Computed values

Compound  Symmetry  Method  Longest Rh–neighbour distance in the first coordination sphere [Å]
HRhS2  Pmn21, orthorhombic  HSE06+D3  2.370